First-principles data

Q: What does revPBE give for monoclinic Fe4Al13?
A: The mean atomic volume is 14.6 Å3/atom.

Task: estimate the vdW-DF3-opt2 result for rock-salt RbBr in Fm-3m.
Answer: ωTO(Γ) 94.4 1/cm
As measured, it has a zone-centre TO phonon of 88 cm⁻¹ (infrared reflectivity oscillator fit).